(111) face of bare iridium, ordered monolayer of the carboxylic acid C12H24O3 (R-COOH → RCOO* + ½ H2, R = 11-hydroxyundecyl), 2-molecule cell, 4.49 molecules/nm² by r2SCAN+rVV10 on rev-vdW-DF2 geometries (remark: not checked against measurements) => work function Φ of the uncoated substrate 5.64 eV
(110) face of bare tungsten, ordered monolayer of the carboxylic acid C12H25NO2 (R-COOH → RCOO* + ½ H2, R = 11-aminoundecyl), 1-molecule cell, 3.54 molecules/nm² by optB88-vdW on rev-vdW-DF2 geometries (remark: not checked against measurements; noisy by about 0.05 eV) => work function Φ of the uncoated substrate 5.06 eV
(0001) face of bare rhenium, ordered monolayer of the carboxylic acid C19H38O2 (R-COOH → RCOO* + ½ H2, R = octadecyl), 1-molecule cell, 3.81 molecules/nm² by optB88-vdW on rev-vdW-DF2 geometries (remark: not checked against measurements; noisy by about 0.05 eV) => work function Φ of the uncoated substrate 5.26 eV
bare Ti(0001), ordered monolayer of the phosphonic acid C8H19O3P (R-PO(OH)2 → RPO3H* + ½ H2, R = octyl), 3.37 molecules per nm², 1 per cell by rev-vdW-DF2 (remark: not checked against measurements; r2SCAN+rVV10's magnetism here may be an artefact) => work function Φ of the uncoated substrate 4.58 eV
bare CoSi2(111), ending in a Si-Co-Si trilayer, ordered monolayer of the amine C18H39N (R-NH2 → RNH2*, R = octadecyl), 2-molecule cell, 4.1 molecules/nm² by optB88-vdW on rev-vdW-DF2 geometries (remark: not checked against measurements; noisy by about 0.05 eV) => work function Φ of the uncoated substrate 5.32 eV
clean RuO2(110), ordered monolayer of the thiol C6H6S (R-SH → RS* + H*, R = phenyl, H* on a surface anion), 2-molecule cell, 3.4 molecules/nm² by optB88-vdW on rev-vdW-DF2 geometries (remark: not checked against measurements; r2SCAN+rVV10's magnetism here may be an artefact; noisy by about 0.05 eV) => work function Φ of the uncoated substrate 5.75 eV
(111) face of bare aluminum, ordered monolayer of the alcohol C10H5F17O (R-OH → RO* + ½ H2, R = 1H,1H,2H,2H-perfluorodecyl), 1-molecule cell, 2.42 molecules/nm² by optB88-vdW on rev-vdW-DF2 geometries (remark: not checked against measurements; noisy by about 0.05 eV) => work function Φ of the uncoated substrate 4.21 eV
clean β-Mo2N-structure W2N(001), tetragonal phase, ordered monolayer of the phosphonic acid C18H39O3P (R-PO(OH)2 → RPO3H* + ½ H2, R = octadecyl), 2-molecule cell, 3.64 molecules/nm² by r2SCAN+rVV10 on rev-vdW-DF2 geometries (remark: not checked against measurements) => work function Φ of the uncoated substrate 3.92 eV
(111) face of bare nickel, ordered monolayer of the phosphonic acid C2H7O3P (R-PO(OH)2 → RPO3H* + ½ H2, R = ethyl), 1-molecule cell, 3.21 molecules/nm² by optB88-vdW on rev-vdW-DF2 geometries (remark: not checked against measurements; noisy by about 0.05 eV) => work function Φ of the uncoated substrate 5.38 eV
clean TiC(100), ordered monolayer of the amine C4H11N (R-NH2 → RNH2*, R = butyl), 1-molecule cell, 3.57 molecules/nm² by optB88-vdW on rev-vdW-DF2 geometries (remark: not checked against measurements; noisy by about 0.05 eV) => work function Φ of the uncoated substrate 4.70 eV
bare Ag(111), ordered monolayer of the amine C18H39N (R-NH2 → RNH2*, R = octadecyl), 5.56 molecules per nm², 2 per cell by rev-vdW-DF2 (remark: not checked against measurements) => work function Φ of the uncoated substrate 4.77 eV
bare (0001) surface of θ-TaN ending in an Ta layer, ordered monolayer of the phosphonic acid C10H6F17O3P (R-PO(OH)2 → RPO3H* + ½ H2, R = 1H,1H,2H,2H-perfluorodecyl), 2-molecule cell, 3.84 molecules/nm² by rev-vdW-DF2 (remark: not checked against measurements) => work function Φ of the uncoated substrate 5.29 eV
bare Nb(110), ordered monolayer of the phosphonic acid C6H7O3P (R-PO(OH)2 → RPO3H* + ½ H2, R = phenyl), 5.21 molecules per nm², 2 per cell by BEEF-vdW on rev-vdW-DF2 geometries (remark: not checked against measurements) => work function Φ of the uncoated substrate 4.68 eV
(111) face of bare gold, ordered monolayer of the carboxylic acid C12H24O2 (R-COOH → RCOO* + ½ H2, R = undecyl), 2-molecule cell, 5.49 molecules/nm² by optB88-vdW on rev-vdW-DF2 geometries (remark: not checked against measurements; noisy by about 0.05 eV; without the herringbone reconstruction) => work function Φ of the uncoated substrate 5.49 eV
(111) face of bare platinum, ordered monolayer of the sulfonic acid C6H6O3S (R-SO3H → RSO3* + ½ H2, R = phenyl), 1-molecule cell, 3.75 molecules/nm² by r2SCAN+rVV10 on rev-vdW-DF2 geometries (remark: not checked against measurements) => work function Φ of the uncoated substrate 5.85 eV
(111) face of bare copper, ordered monolayer of the alcohol C10H5F17O (R-OH → RO* + ½ H2, R = 1H,1H,2H,2H-perfluorodecyl), 1-molecule cell, 2.6 molecules/nm² by optB88-vdW on rev-vdW-DF2 geometries (remark: not checked against measurements; noisy by about 0.05 eV) => work function Φ of the uncoated substrate 5.09 eV
(111) face of bare palladium, ordered monolayer of the thiol C4H10S (R-SH → RS* + ½ H2, R = butyl), 1-molecule cell, 3.81 molecules/nm² by optB88-vdW on rev-vdW-DF2 geometries (remark: not checked against measurements; r2SCAN+rVV10's magnetism here may be an artefact; noisy by about 0.05 eV) => work function Φ of the uncoated substrate 5.59 eV
bare Ta(110), ordered monolayer of the amine C6H7N (R-NH2 → RNH2*, R = phenyl), 5.21 molecules per nm², 2 per cell by BEEF-vdW on rev-vdW-DF2 geometries (remark: not checked against measurements) => work function Φ of the uncoated substrate 5.01 eV
clean NiAl(110), ordered monolayer of the phosphonic acid C7H9O3P (R-PO(OH)2 → RPO3H* + ½ H2, R = benzyl), 2-molecule cell, 3.46 molecules/nm² by optB88-vdW on rev-vdW-DF2 geometries (remark: not checked against measurements; noisy by about 0.05 eV) => work function Φ of the uncoated substrate 4.89 eV
bare Rh(111), ordered monolayer of the amine C12H27N (R-NH2 → RNH2*, R = dodecyl), 4.6 molecules per nm², 2 per cell by optB88-vdW on rev-vdW-DF2 geometries (remark: not checked against measurements; noisy by about 0.05 eV) => work function Φ of the uncoated substrate 5.47 eV
clean TiN(100), ordered monolayer of the phosphonic acid C11H23O3P (R-PO(OH)2 → RPO3H* + ½ H2, R = undec-10-enyl), 2-molecule cell, 3.2 molecules/nm² by optB88-vdW on rev-vdW-DF2 geometries (remark: not checked against measurements; noisy by about 0.05 eV) => work function Φ of the uncoated substrate 3.19 eV